Calculated properties

Task: estimate the r²SCAN result for the (001) surface of NdRh2Si2 (I4/mmm) (ending in half a plane of Nd over Si).
Answer: perpendicular relaxation of the outermost neodymium atoms away from the slab's central plane -0.28 angstrom

Task: estimate the r²SCAN result for a (0 0 1) slab of gittinsite (CaZrSi2O7) (terminated by half a layer of O over Si).
Answer: perpendicular relaxation of the outermost oxygen atoms away from the slab's central plane 1.07 angstrom

Q: What does r²SCAN give for TbMgSn(1 1 0) (I4/mmm, #139) (terminated by half a layer of Mg over TbSn)?
A: The perpendicular relaxation of the outermost magnesium atoms away from the slab's central plane is -0.18 angstrom.

Q: What does r²SCAN give for ScRhGe(10-10) (P-62m, #189) (terminated by Sc over Ge)?
A: The perpendicular relaxation of the outermost scandium atoms away from the slab's central plane is -0.17 angstrom.